Calculated properties

r2SCAN+rVV10 shifted to the HSE06 gap run on V3O6(AsO4) [P-4m2] finished: real part of the refractive index at 589 nm with the electric field perpendicular to c = 2.36, refractive index nc at 589 nm = 2.18